## Al1 In1 Te3 (#160), sheet, layer number N = 1
optB86b-vdW results
density of states within about 0.2 eV of the Fermi level: 0.338 states/eV per atom

## Fe1 Ge1 Rh2, (100) film, ~8 Å thick, indexed on the ordered crystal's axes
PBEsol results
density of states within about 0.2 eV of the Fermi level: 0.896 states/eV per atom
spin polarisation near the Fermi level: -32.96 %
largest spin moment on one atom: 3.229 μB

## Co1 La1 Sb2 (100) surface (#129), slab thickness = 8.7 Å
PBEsol results
density of states within about 0.2 eV of the Fermi level: 0.547 states/eV per atom
spin polarisation near the Fermi level: -2.64 %
largest spin moment on one atom: 0.702 μB

## Co1 Rh1 Ta1 Zn1 (#119)
HSE06 results
density of states within about 0.2 eV of the Fermi level: 0.262 states/eV per atom
mean Fermi velocity: 7.102 10⁵ m/s